Simulation summary

With BEEF-vdW, we obtain for V substituting for Hg (site 5 of 7) in Hg7Se2Te5 in P1 (1 in 14) (remark: doubtful: the moment doesn't fit the electron count, so bands are partly filled on this k-mesh) a net spin magnetic moment per cell of 2.777 Bohr magnetons and a max. atomic spin moment ms of 2.331 Bohr magnetons.

Calculations on a neutral K interstitial in KGaCr2O8 in C2/m (36-atom cell) with DFT-PBEsol yield a net spin magnetic moment per cell of 1 Bohr magnetons.

Calculations on the point defect V_Mg^{0} (site 2 of 3) in Mg3CdZn2Se6 in Cm (36-atom host supercell) with PBEsol+SOC (remark: doubtful: the moment doesn't fit the electron count, so bands are partly filled on this k-mesh) yield a net spin magnetic moment per cell of 1.49 Bohr magnetons, a max. atomic spin moment ms of 0.191 Bohr magnetons and a largest absolute orbital contribution to an atom's magnetic moment of 0.019 Bohr magnetons.

With DD-RSH-CAM, we obtain for the point defect Cd_V in MgV2O5 in Cmcm (25% Cd substitution) a net spin magnetic moment per cell of 1 Bohr magnetons and a max. atomic spin moment ms of 0.813 Bohr magnetons.

With BEEF-vdW, we obtain for the point defect Sb_Ti (site 1 of 2) in hexagonal barium titanate (1 of 6 replaced) (remark: doubtful) a net spin magnetic moment per cell of 0.294 Bohr magnetons and a max. atomic spin moment ms of 0.159 Bohr magnetons.

Calculations on a vanadium-on-Cr substitution in Cr2Ag2SbS6 in C2/m (1 of 6 replaced) with TASK (remark: doubtful: the moment doesn't fit the electron count, so bands are partly filled on this k-mesh) yield a net spin magnetic moment per cell of 15.34 Bohr magnetons and a max. atomic spin moment ms of 3.255 Bohr magnetons.

Calculations on the point defect V_In^{0} in RbInP in C2/m (36-atom host supercell) with r2SCAN+D3(BJ) (remark: doubtful) yield a net spin magnetic moment per cell of 0.500 Bohr magnetons and a max. atomic spin moment ms of 0.148 Bohr magnetons.

Calculations on the point defect Au_Si in K2NiF4-type dicalcium silicate (1 of 5 replaced) with DFT-PBEsol yield a net spin magnetic moment per cell of 1 Bohr magnetons and a max. atomic spin moment ms of 0.389 Bohr magnetons.

With SOGGA, we obtain for the point defect Cl_S (site 2 of 10) in CuZn3InS5 in P1 (10% Cl substitution) (remark: doubtful: the moment doesn't fit the electron count, so bands are partly filled on this k-mesh) a net spin magnetic moment per cell of 0.775 Bohr magnetons and a max. atomic spin moment ms of 0.208 Bohr magnetons.

Calculations on the point defect P_O (5-fold site) in barium orthovanadate (Ba3V2O8) in R-3m (12.5% P substitution) with mBJ yield a net spin magnetic moment per cell of 1 Bohr magnetons and a max. atomic spin moment ms of 0.386 Bohr magnetons.

Calculations on the point defect Fe_Zn in wurtzite zinc selenide in P6_3mc (25% Fe substitution) with MGGAC yield a net spin magnetic moment per cell of 3.978 Bohr magnetons and a max. atomic spin moment ms of 3.581 Bohr magnetons.

Calculations on the point defect Ti_Cd in cubic cadmium sulfide in F-43m (1 of 16 replaced) with DFT-PBEsol (remark: doubtful) yield a net spin magnetic moment per cell of 1.922 Bohr magnetons and a max. atomic spin moment ms of 1.255 Bohr magnetons.

With PBE0-1/3, we obtain for the point defect Ru_Tc in alpha-technetium trichloride (1 of 6 replaced) a net spin magnetic moment per cell of 1 Bohr magnetons.

With DD-PBE0, we obtain for the point defect V_N^{0} (next to 1 Al, 2 Ga and 1 In) in InGa3Al2N6 in P2 (24-atom host supercell) (remark: doubtful) a net spin magnetic moment per cell of 0.500 Bohr magnetons and a max. atomic spin moment ms of 0.111 Bohr magnetons.

Calculations on the point defect Sb_Hg in Cd5HgSeTe5 in P3m1 (1 of 4 replaced) with DFT-PBEsol (remark: doubtful: the moment doesn't fit the electron count, so bands are partly filled on this k-mesh) yield a net spin magnetic moment per cell of 0.556 Bohr magnetons and a max. atomic spin moment ms of 0.188 Bohr magnetons.

With DFT (LDA), we obtain for the point defect C_O (4-fold site) in Zr3GeO8 in I-42m (1 of 16 replaced) a net spin magnetic moment per cell of 2 Bohr magnetons and a max. atomic spin moment ms of 0.715 Bohr magnetons.

With r2SCAN+D3(BJ), we obtain for the point defect V_Zr^{0} in vacancy-ordered double perovskite rubidium hexachlorozirconate in Fm-3m (36-atom host supercell) a net spin magnetic moment per cell of 4 Bohr magnetons and a max. atomic spin moment ms of 0.620 Bohr magnetons.

Calculations on Te substituting for Br (23-fold site) in Sr7H12Br2 in P-6 (1 in 4) with DFT-PBEsol (remark: doubtful) yield a net spin magnetic moment per cell of 0.400 Bohr magnetons and a max. atomic spin moment ms of 0.142 Bohr magnetons.

With DFT-r2SCAN, we obtain for the point defect O_F in lithium scandium tetrafluoride (LiScF4) in I4_1/a (1 of 16 replaced) a net spin magnetic moment per cell of 1 Bohr magnetons and a max. atomic spin moment ms of 0.826 Bohr magnetons.

Calculations on the point defect V_Al^{0} in Al2TeSe4 in I4/m (28-atom host supercell) with DFT-r2SCAN (remark: doubtful: the moment doesn't fit the electron count, so bands are partly filled on this k-mesh) yield a net spin magnetic moment per cell of 1.393 Bohr magnetons and a max. atomic spin moment ms of 0.088 Bohr magnetons.

Calculations on Cd substituting for Al in LiHfPtAl in F-43m (1 in 8) with optB88-vdW (remark: doubtful: the moment doesn't fit the electron count, so bands are partly filled on this k-mesh) yield a net spin magnetic moment per cell of 0.748 Bohr magnetons and a max. atomic spin moment ms of 0.065 Bohr magnetons.

With rVV10, we obtain for the point defect Re_i^{0} in ordered ReSe0.5Te1.5 in P-1 (36-atom host supercell) (remark: doubtful: the moment doesn't fit the electron count, so bands are partly filled on this k-mesh) a net spin magnetic moment per cell of 0.833 Bohr magnetons and a max. atomic spin moment ms of 0.296 Bohr magnetons.

With DFT-PBEsol, we obtain for the point defect V_O^{0} in MgMnTeO6 in P312 (27-atom host supercell) (remark: not the ground state) a net spin magnetic moment per cell of 9 Bohr magnetons and a max. atomic spin moment ms of 2.550 Bohr magnetons.

With r2SCAN+D3(BJ), we obtain for the point defect H_i^{0} in BaMgAsH in P4/nmm (32-atom host supercell) a net spin magnetic moment per cell of 1 Bohr magnetons and a max. atomic spin moment ms of 0.207 Bohr magnetons.